{"compound": "In2AlGaSe4", "space_group": "P1, #1", "system": "+1.6% biaxial strain in the (010) plane", "method": "DFT (PBEsol)", "harmonic mean of the directional hole effective masses [mₑ]": 0.316, "strain energy per atom [meV per atom]": 1.817, "mean in-plane stress σ_∥ (positive = tensile) [GPa]": 0.733}
{"compound": "CsNaCd2Sb2", "space_group": "P-3m1, #164", "method": "PET-MAD-S 1.6 (machine-learned potential)", "atomic volume [Å^3/atom]": 32.6}
{"compound": "Mg2CdZn2S5", "space_group": "I-4m2, #119", "method": "WC", "B_0 [GPa]": 71}
{"compound": "Pd2CoNiSb8", "space_group": "P-1, #2", "system": "+0.75% biaxial strain in the (001) plane", "method": "DFT (r2SCAN)", "atomic volume [Å^3/atom]": 21.9}
{"compound": "TaCoSe5", "space_group": "Cmcm, #63", "system": "+1.5% uniaxial strain along [100]", "method": "PBEsol+DMFT", "maximum long-time d-shell magnetic moment in the paramagnetic phase [μB]": 0.256, "largest instantaneous d-electron local moment [μB]": 1.381, "quasiparticle mass enhancement": 1.178}
{"compound": "W3CrO12", "space_group": "Cm", "system": "+1% biaxial strain in the (001) plane", "method": "DFT (r2SCAN)", "d_max from W to its first coordination shell [Å]": 2.221, "ε_⊥ (normal to the (001) plane) [%]": -1.284}
{"compound": "Co2NiPd", "space_group": "P21/m, #11", "method": "DFT (PBEsol)", "density ρ [g cm⁻³]": 10.12, "avg. NN distance r_NN [Å]": 2.465, "cell length a [Å]": 4.416, "unit cell dimension b [Å]": 2.561, "c-axis lattice parameter [Å]": 8.355, "β (conventional cell) [degrees]": 100.7}
{"compound": "Cu2HgIn2S5", "space_group": "Cm, #8", "method": "MACE-MPA-0 (machine-learned potential)", "atomic volume [Å^3/atom]": 23.0}
{"compound": "Co5Ga4Al", "space_group": "P4/mmm, #123", "method": "DFT (PBEsol)", "elastic tensor component C44 [GPa]": 129.3, "ν (Hill average)": 0.314, "speed of sound (longitudinal, polycrystalline) [km/s]": 5.991, "S-wave velocity of the polycrystalline material [km/s]": 3.121, "θ_D^el [K]": 461.9}
{"compound": "CsRbBi2O5", "space_group": "P1, #1", "method": "MS-PBEl", "remark": "doubtful: it includes the strain energy of another functional's geometry", "ΔE_f [eV/atom]": -1.14}
{"compound": "beta-Si3N4", "space_group": "P63/m, #176", "system": "-0.8% uniaxial strain along [0001]", "expt.": "Si3N4 (amorphous): electron mass 0.5 m_e (film, approximate value)", "method": "GFN1-xTB (tight binding)", "CBM effective mass [mₑ]": 1.23}
{"compound": "Fe2Ni3Cu", "space_group": "P4/mmm, #123", "system": "+0.75% biaxial strain in the (110) plane", "method": "DFT (PBEsol)", "cell length a [Å]": 2.478, "c-axis lattice parameter [Å]": 10.58, "density ρ [g cm⁻³]": 8.977, "avg. NN distance r_NN [Å]": 2.462, "shortest bond length from Ni to its first coordination sphere [Å]": 2.454, "d_max from Ni to its first coordination shell [Å]": 2.518}
{"compound": "Hf2TaWNi2Si6", "space_group": "Cm, #8", "method": "DFT (PBEsol)", "ΔE_f [eV/atom]": -0.48}
{"compound": "HfNiSi3", "space_group": "P2/m, #10", "system": "+1.6% biaxial strain in the (100) plane", "method": "DFT (r2SCAN)", "atomic volume [Å^3/atom]": 15.0}
{"compound": "Ni3In2Te2", "space_group": "C2/m, #12", "system": "+0.5% biaxial strain in the (100) plane", "method": "PBEsol+DMFT", "maximum long-time d-shell magnetic moment in the paramagnetic phase [μB]": 0.058, "largest instantaneous d-electron local moment [μB]": 0.964, "quasiparticle mass enhancement": 1.223}
{"compound": "Mg3Ga2O6", "space_group": "R3m, #160", "method": "HSEsol", "computed electronic band gap [eV]": 4.28}
{"compound": "C5H5NTe3", "space_group": "P-1", "system": "at 4.5 GPa", "method": "HSE06+D3(BJ)", "computed minimum direct energy gap [eV]": 0.691}
{"compound": "Tl2CdPbS4", "space_group": "P42/mcm, #132", "method": "DFT (r2SCAN)", "atomic volume [Å^3/atom]": 25.3}
{"compound": "Cu7Al", "space_group": "Fm-3m, #225", "method": "DFT (LDA)", "D(E) averaged from about 0.2 eV below to about 0.2 eV above E_F [states/eV per atom]": 0.247}
{"compound": "Ta3Pb", "space_group": "I-42m, #121", "method": "DFT (r2SCAN)", "D(E) averaged from about 0.4 eV below to about 0.4 eV above E_F [states/eV per atom]": 0.526}
{"compound": "A15 Ta3Sn", "system": "+2% biaxial strain in the (110) plane, other dimensions held", "method": "CHGNet 0.3.0 (machine-learned potential)", "strain energy per atom [meV per atom]": 17.20, "mean in-plane stress σ_∥ (positive = tensile) [GPa]": 6.918}
{"compound": "CoV", "space_group": "Pm-3m, #221", "system": "-1% uniaxial strain along [110]", "method": "CHGNet 0.3.0 (machine-learned potential)", "atomic volume [Å^3/atom]": 12.2}
{"compound": "Ta3SBr7", "space_group": "Cm", "system": "+3% uniaxial strain along [010]", "method": "HSE12", "computed minimum direct energy gap [eV]": 1.856, "median of the optical transition energies [eV]": 6.868}
{"compound": "Hf3Zr2C4N", "space_group": "R3m, #160", "system": "on the lattice of Hf3V2C4N", "method": "DFT (PBEsol)", "D(E) averaged from about 0.2 eV below to about 0.2 eV above E_F [states/eV per atom]": 0.160}
{"compound": "CrCoTe", "space_group": "Cmcm, #63", "system": "at 4 GPa", "method": "rVV10", "D(E) averaged from about 0.2 eV below to about 0.2 eV above E_F [states/eV per atom]": 0.585, "G_VRH [GPa]": 51.53, "modulus of elasticity (Hill average) [GPa]": 128.2, "ν (Hill average)": 0.244}
{"compound": "Cd3Hg3SSe5", "space_group": "P3m1, #156", "method": "DFT (PBEsol)", "elastic tensor component C44 [GPa]": 12.11, "ν (Hill average)": 0.376, "speed of sound (longitudinal, polycrystalline) [km/s]": 3.260, "S-wave velocity of the polycrystalline material [km/s]": 1.455, "θ_D^el [K]": 160.8}
{"compound": "MnFeCoNi", "space_group": "R3m", "system": "+1.5% biaxial strain in the (0001) plane", "method": "PBEsol+DMFT", "maximum long-time d-shell magnetic moment in the paramagnetic phase [μB]": 1.592, "largest instantaneous d-electron local moment [μB]": 2.446, "quasiparticle mass enhancement": 2.641}
{"compound": "CuAg5Sn2", "space_group": "Pm, #6", "method": "DFT (r2SCAN)", "cell length a [Å]": 5.098, "unit cell dimension b [Å]": 4.746, "c-axis lattice parameter [Å]": 5.980, "density ρ [g cm⁻³]": 9.643, "avg. NN distance r_NN [Å]": 2.881, "β (conventional cell) [degrees]": 90.13}
{"compound": "MoB4", "space_group": "Immm, #71", "method": "hybrid DFT (HSE06)", "remark": "without LO-TO splitting", "highest Γ-point phonon frequency [cm⁻¹]": 896}
{"compound": "LiRuO3", "space_group": "P21/m, #11", "method": "DFT (LDA)", "atomic volume [Å^3/atom]": 10.9}
{"compound": "FeIr6Cu", "space_group": "P4/mmm", "method": "LAK", "total magnetic moment per atom [μ_B/atom]": 0.73}
{"compound": "Al8N2AsP3Sb2", "space_group": "C2, #5", "system": "on the lattice of Ga8N2AsP3Sb2", "method": "r2SCANh", "computed minimum direct energy gap [eV]": 1.749, "median of the optical transition energies [eV]": 5.157}